First-principles data

r2SCAN-L run on Zr8In4AlGa3 (space group #139) (remark: doubtful: it includes the strain energy of another functional's geometry) finished: energy of mixing from Zr2InAl and Zr2InGa in the P4/mmm structure = 1.871 meV/atom